Calculated properties

Formula	Symmetry	Case	Theory	Remark	Result
orthorhombic VPSiO	Pmc21, no. 26	-	DFT-PBEsol	not the ground state	net magnetization 0.13 μ_B/atom
tetragonal La5Se4S	I4/mmm, no. 139	-	PET-OMAD-S (machine-learned potential)	-	compression modulus 80 GPa
orthorhombic Ni3Co4Pt	Pmm2, no. 25	-	MGGAC	-	density of electronic states g(E) within roughly 0.2 eV on either side of the Fermi level 0.821 states/eV per atom; spin polarization near the Fermi level -67.95 %; maximum spin magnetic moment on a single atom 2.043 μ_B
monoclinic Ni3Pt4Co2Fe3	P2/m, no. 10	-	DFT-PBEsol	-	E_f -0.15 eV/atom
hexagonal CuNiEu2As2	P-6m2, no. 187	-	DFT-r2SCAN	-	E_f -1.00 eV/atom
tetragonal Cu3Ti2	I4/mmm, no. 139	+0.75% shear strain between [001] and [100]	DFT-PBEsol	-	mean NN distance 2.568 Å; shortest bond length from Ti to its first coordination sphere 2.596 Å; maximum first-shell bond length around titanium 3.090 Å
Tl3SO3F3	R3	-	DFT-PBEsol	-	mean atomic volume 22.3 Å3/atom
tetragonal GaBN2	P-4m2, no. 115	-	DFT-r2SCAN	-	mean atomic volume 8.4 Å3/atom